First-principles data

With r2SCAN+rVV10, we obtain for AgBiSe2 (space group P3m1, no. 156) a net moment of 0.00 μB per atom.